Task: estimate the LAK on r²SCAN geometries result for an O atom (bonded to 2 Ga and 1 Zn; 3.94 Å from the defect) at interstitial H (charge +1; as a hydroxyl; nearest metals Ga at 2.3 Å, Ga at 2.6 Å, In at 2.7 Å, Ga at 2.9 Å and Ga at 3.1 Å) in InGaZnO4 in a low-density amorphous state at 4.75 g/cm³ (remark: such values missed their lab check; a learned potential made the glass; includes a lasting rearrangement of the glass).
Answer: ¹⁷O quadrupole coupling constant (C_Q) 4.58 MHz